Simulation summary

crystal & space group & system & method & remark & result & expt. \\
\hline
RbSrSb & #129 & (100) facet, 8.4 Å thick & PBEsol & - & calculated smallest direct gap 0.684 eV & - \\
tin monosulfide & #11 & - & rev-vdW-DF2 & - & onset of strong absorption (10 per μm) 1.223 eV; reflectance at 589 nm 53.61 %; refractive index at 589 nm 4.931; extinction coefficient at 589 nm 2.709; refractive index at 193 nm 1.030; extinction coefficient at 193 nm 1.985 & SnS (orthorhombic): refractive index 3.6 (single crystal, infrared, extrapolated to zero wavelength, excluding lattice and free-carrier parts, infrared reflection) \\
MoRhP & Pnma & (010) surface, 5.8 Å film & r2SCAN+rVV10 & - & density of states within about 0.2 eV of the Fermi level 0.486 states/eV per atom & - \\
HfSn2SiO8 & I-4m2 & Al substituting for Si, 1 in 4 & HSE06 & - & calculated widest gap near the Fermi level 3.474 eV; calculated gap between filled and empty levels 0.539 eV; net spin moment of the cell 1 μB; largest spin moment on one atom 0.220 μB & - \\
AgInS2 & Pmn21 & P substituting for S (next to 1 Ag and 3 In), 1 in 16 & r2SCAN & - & substitution energy 0.74 eV & - \\
Zr$_{2}$AuGe$_{2}$ & #127 & Hf$_{Zr}$, 1 of 12 replaced & r2SCAN+SOC & doubtful: it includes the strain energy of another functional's geometry & substitution energy 0.45 eV & - \\
In$_{2}$Ga$_{2}$STe$_{5}$ & #8 & S$_{Te}^{0}$ (next to 1 Ga and 2 In), 30-atom supercell, referenced to the pure elements & HSE06 & doubtful: it includes the strain energy of another functional's geometry & defect formation energy -0.40 eV & - \\
AuZn4Ga & P4/mmm & - & r2SCAN & - & lattice constant a 3.442 Å; lattice constant c 7.830 Å & - \\